Computed values

Task: estimate the DFT-r2SCAN result for YOS (Cmce).
Answer: low-frequency dielectric constant 14

Task: estimate the DFT-HSE06 result for hexagonal La$_3$CuGeSe$_7$ (P6$_3$, hexagonal).
Answer: high-frequency relative permittivity 7.50, refractive index (RI) 2.74, linear birefringence 0.033, normal-incidence reflectivity from ε$_∞$ 0.216 and electronic polarizability α$_e$ 50.0 Å³ per formula unit